Q: What does PBE0-D3(BJ)//ωB97X-D3(BJ) give for gaseous WCl3 (name: tungsten trichloride) (remark: not checked against measurements; a ground state's spin is unsure)?
A: The IP_ad is 8.22 eV.

Q: What does transition-state theory on r2SCAN+rVV10 give for the reaction O-H* + HfCp(OMe)3 → O-Hf(OMe)3* + CpH (HfCp(OMe)3 = (cyclopentadienyl)trimethoxohafnium) on Cu2O(100) with 5.6 bridging OH per nm² (a model of copper's native oxide) (1.43 nm² cell, gas at 10 Pa) (remark: this method missed its lab check on sticking probabilities; with estimated vibrations)?
A: The log10 of the frequency factor for reaction of the adsorbed molecule in s⁻¹ at 250 °C is 13.4 and the log10 of the forward rate constant from the adsorbed state (s⁻¹) at 250 °C is 5.4.